Crystal	System	Theory	Ground-state q<sub>Bader</sub>(Zr) [e]	Zr Bader charge variation ΔQ with respect to the perfect lattice [e]
m-ZrO<sub>2</sub>	chlorine-vacancy pair (Cl<sub>O</sub>–V<sub>O</sub>), charge +3, on the O site with 3 Zr at 2.05 to 2.16 Å, atom: Zr with 5 O at 2.00 to 2.18 Å and 1 Cl at 2.51 Å, 2.4 Å from the defect	r2SCAN	2.58	-0.08